Crystal; Symmetry; Case; Functional; Remark; Result
hafnium nitride; Fm-3m; Ti on the Hf site (Ti(Hf)), Δμ_i ≤ 0 and vacancy E_f ≥ 0 as the only bounds on the rich limits, no limits from other compounds; PBEsol on r2SCAN geometries; not checked against measurements; "solution energy of Ti under Hf-rich conditions, relative to bulk Ti -0.28 eV; solution energy of Ti under N-rich conditions, relative to bulk Ti -2.17 eV"
molybdenum disilicide; I4/mmm; Ru on the Si site (Ru(Si)), Δμ_i ≤ 0 and vacancy E_f ≥ 0 as the only bounds on the rich limits, no limits from other compounds; DFT-r2SCAN; "not checked against measurements; may not be converged with the cell's size"; "solution energy of Ru under Mo-rich conditions, relative to bulk Ru 2.85 eV; solution energy of Ru under Si-rich conditions, relative to bulk Ru 3.55 eV"